Formula & Symmetry & Theory & Remark & Total magnetic moment per atom [μB per atom] \\
\hline
LaLuCd2 & Fm-3m & r²SCAN & - & 0.00 \\
alpha-zirconium nitride bromide & - & rev-vdW-DF2 & - & 0.00 \\
PbSb2S4 & #166 & HSE & - & 0.00 \\
Lu2RhIr & #123 & r²SCAN & the magnetic order is undecided & 0.02 \\
SrLaCu2Sb2 & #164 & r²SCAN & - & 0.00 \\
LuAu2In & Fm-3m & r²SCAN & - & 0.00 \\
defect chalcopyrite HgAl2Se4 & #82 & HSE & - & 0.00 \\
RbPN2 & #122 & r2SCAN+rVV10 & - & 0.00 \\
mercury(II) bromide iodide (HgIBr) & #36 & r2SCAN+rVV10 & - & 0.00 \\
Sc4ZrRe2C7 & Cmmm & r2SCAN+rVV10 & - & 0.00 \\
LaGaSb2 & #20 & r2SCAN+rVV10 & - & 0.00 \\
YTeCl & Pmmn & HSE06+D3 & - & 0.00 \\